Computed values

[DFT (r2SCAN)] amorphous Al₂O₃ layer between (110)-oriented tungsten electrodes with an additional 6.2 oxygen atoms per square nanometre, O atom (bonded to 2 Al at 1.77 to 1.87 Å and 1 W at 2.53 Å; bonded to the added W; 4.6 Å into the amorphous Al2O3 from the electrode's outer plane) at W on Al's site (2.4 Å into the amorphous Al2O3 from the electrode's outer plane) in a stack (remark: one small model of the interface; the stack has a lower, rebuilt form; includes a wider rearrangement of the stack): ground-state net Bader charge on the oxygen atom = -1.63 e, core-hole-induced increase in on-site electron occupation for bands within about 1 eV of EF = 0.00
[DD-PBE0 on HSE06 geometries] wurtzite aluminum nitride, Zn–H defect pair (Zn(Al)–Hᵢ), charge +1, spin 1/2, about Cs symmetry, nucleus: N with 3 Al at 1.90 to 1.94 Å and 1 Zn at 2.04 Å, with the most spin: a_iso(¹⁴N) = 12.4 MHz, nitrogen-14 anisotropic hyperfine parameter (A∥ − a)/2 = 23.7 MHz, ¹⁴N quadrupole coupling constant e²qQ/h = 4.75 MHz, spin density integrated over the atom's Voronoi cell = 0.491 electrons